the gas-phase reaction Ru(C5Me5)2 → Ru(C5Me5) + C5Me5; PBE0-D3(BJ); Ru-C internuclear distance to the outgoing ligand in the undissociated reactant 2.169 Å